DFT results

With SevenNet-0 (machine-learned potential), we obtain for Ni2GaAl2 (P3m1) a bulk modulus B$_{0}$ of 132 GPa.